HSE06, as a correction to r²SCAN+rVV10 predicts that the (201) surface plane of TiV$_2$O$_4$ [Cmmm] has an ionisation energy by HSE06 of 3.87 eV and an electron affinity by HSE06 at the most stable face of 2.52 eV. DFT-r2SCAN gives Mn$_4$FeGe [Cm] a bulk modulus of 91 GPa. DFT-r2SCAN gives Sc$_4$Pd$_3$In [R$\bar{3}$m] a density of 6.72 g/cm³, an energy above competing phases of 30 meV/atom, a cohesive energy of 4.65 eV/atom and a states at Fermi level of 0.51 per eV per atom. DFT-r2SCAN predicts that Sc$_2$(CN$_2$)$_3$ [R$\bar{3}$c] has a depth of the self-trapped hole's level of 1.06 eV and a hole self-trapping energy of 0.42 eV.